DFT results

adsorbed AlH₂Cl on Al-terminated RuAl(100) | r2SCAN+rVV10//rev-vdW-DF2 (remark: the same calculation in rev-vdW-DF2 missed its lab check on binding energies) | harmonic Gibbs free energy of adsorption at 10 Pa and 200 °C -1.36 eV | harmonic Gibbs free energy of adsorption at 10 Pa and 300 °C -1.09 eV | harmonic Gibbs free energy of adsorption at 10 Pa and 400 °C -0.83 eV
CH₃C(CH₃)O* on Si/Ti-terminated Ti₅Si₃(0001) | RPBE//rev-vdW-DF2 (remark: the same calculation in rev-vdW-DF2 missed its lab check on binding energies; its magnetic state may differ from rev-vdW-DF2's; the program warned about an electronic state) | harmonic Gibbs free energy of adsorption at 10 Pa and 200 °C -0.12 eV | harmonic Gibbs free energy of adsorption at 10 Pa and 300 °C 0.17 eV | harmonic Gibbs free energy of adsorption at 10 Pa and 400 °C 0.44 eV
adsorbed I2 on silicon-terminated MoSi₂(101̄1) (hexagonal polymorph) | r2SCAN+rVV10//rev-vdW-DF2 (remark: the same calculation in rev-vdW-DF2 missed its lab check on binding energies; some starts fell apart, so it may be short-lived) | harmonic Gibbs free energy of adsorption at 10 Pa and 200 °C 0.21 eV | harmonic Gibbs free energy of adsorption at 10 Pa and 300 °C 0.44 eV | harmonic Gibbs free energy of adsorption at 10 Pa and 400 °C 0.67 eV
H2O adsorbed on Si-terminated C49-TiSi2(021) (axes a < c < b) | optB88-vdW//rev-vdW-DF2 (remark: the same calculation in rev-vdW-DF2 missed its lab check on binding energies) | harmonic Gibbs free energy of adsorption at 10 Pa and 200 °C 0.69 eV | harmonic Gibbs free energy of adsorption at 10 Pa and 300 °C 0.90 eV | harmonic Gibbs free energy of adsorption at 10 Pa and 400 °C 1.11 eV
N₂ on the Ni/Si-terminated NiSi(010) surface (b < a < c setting) | rev-vdW-DF2 (remark: this method missed its lab check on binding energies) | harmonic Gibbs free energy of adsorption at 10 Pa and 200 °C 0.74 eV | harmonic Gibbs free energy of adsorption at 10 Pa and 300 °C 0.95 eV | harmonic Gibbs free energy of adsorption at 10 Pa and 400 °C 1.16 eV
SiH3Br adsorbed on Si-terminated ZrSi2(021) (axes c < a < b) | rev-vdW-DF2 (remark: this method missed its lab check on binding energies) | harmonic Gibbs free energy of adsorption at 10 Pa and 200 °C 0.66 eV | harmonic Gibbs free energy of adsorption at 10 Pa and 300 °C 0.90 eV | harmonic Gibbs free energy of adsorption at 10 Pa and 400 °C 1.13 eV
HCOOH on Ir(211) | rev-vdW-DF2 (remark: this method missed its lab check on binding energies) | harmonic Gibbs free energy of adsorption at 10 Pa and 200 °C 0.10 eV | harmonic Gibbs free energy of adsorption at 10 Pa and 300 °C 0.35 eV | harmonic Gibbs free energy of adsorption at 10 Pa and 400 °C 0.59 eV
adsorbed TaI₅ on Si-terminated TaSi₂(101̄2) | r2SCAN+rVV10//rev-vdW-DF2 (remark: the same calculation in rev-vdW-DF2 missed its lab check on binding energies; some starts fell apart, so it may be short-lived) | harmonic Gibbs free energy of adsorption at 10 Pa and 200 °C -1.44 eV | harmonic Gibbs free energy of adsorption at 10 Pa and 300 °C -1.15 eV | harmonic Gibbs free energy of adsorption at 10 Pa and 400 °C -0.86 eV
MoO2I adsorbed on Mo(110) | r2SCAN+rVV10//rev-vdW-DF2 (remark: the same calculation in rev-vdW-DF2 missed its lab check on binding energies; a bond is so stretched that an adsorbate may be little more than its pieces; some starts fell apart, so it may be short-lived) | harmonic Gibbs free energy of adsorption at 10 Pa and 200 °C -5.24 eV | harmonic Gibbs free energy of adsorption at 10 Pa and 300 °C -4.93 eV | harmonic Gibbs free energy of adsorption at 10 Pa and 400 °C -4.62 eV
TiI₃ adsorbed on the Si-terminated TiSi(210) surface (b < c < a) | rev-vdW-DF2 (remark: this method missed its lab check on binding energies) | harmonic Gibbs free energy of adsorption at 10 Pa and 200 °C -2.33 eV | harmonic Gibbs free energy of adsorption at 10 Pa and 300 °C -2.04 eV | harmonic Gibbs free energy of adsorption at 10 Pa and 400 °C -1.75 eV
c-C(CH₂)CHCHCHCH/Rh(211) | RPBE//rev-vdW-DF2 (remark: the same calculation in rev-vdW-DF2 missed its lab check on binding energies) | harmonic Gibbs free energy of adsorption at 10 Pa and 200 °C -0.66 eV | harmonic Gibbs free energy of adsorption at 10 Pa and 300 °C -0.37 eV | harmonic Gibbs free energy of adsorption at 10 Pa and 400 °C -0.09 eV
BH₂N(C(CH₃)(NCH₃))(CH₃) on Ru(101̄1) | RPBE//rev-vdW-DF2 (remark: the same calculation in rev-vdW-DF2 missed its lab check on binding energies) | harmonic Gibbs free energy of adsorption at 10 Pa and 200 °C -0.11 eV | harmonic Gibbs free energy of adsorption at 10 Pa and 300 °C 0.22 eV | harmonic Gibbs free energy of adsorption at 10 Pa and 400 °C 0.55 eV